Q: What does PBEsol give for MgZn3Se4 (I-42m) (temperature: 300)?
A: The lattice thermal conductivity along c at 300 K by the Boltzmann equation in PBEsol is 11.52 W/(m K).